Calculated properties

* clean Cu(111) surface, surface Cu atom (bonded to 9 Cu, and to S of the adsorbate; 0.1 Å above the adsorbate-free surface's top heavy atom) beside intact adsorbed HexSH, at a coverage of 0.67/nm²: PBEsol ΔSCF on r2SCAN+rVV10 geometries (remark: its lab check passed, but had no case like this) Cu 2p3/2 binding energy (referenced to the Fermi level, calibrated to one measured line) 932.82 eV, Cu 2p3/2 binding energy shift relative to the substrate peak 0.01 eV
* iridium interfacial diffusion at the coincidence-lattice interface of Rh(111) against Al-terminated Al2O3(0001) in its α phase, domain-matched at 3:1 surface unit cells, 30° twist, Al2O3 carrying strains of -2.2% and -2.2%: RPBE (remark: the same calculation in r2SCAN missed its lab check; an idealized interface; the cell's two interfaces act on each other across the thin layer) energy barrier for migration along [-101] of the pair formed by Ir on a Rh site and a Rh vacancy 2.12 eV, energy barrier for migration along [1-21] of the pair formed by Ir on a Rh site and a Rh vacancy 2.12 eV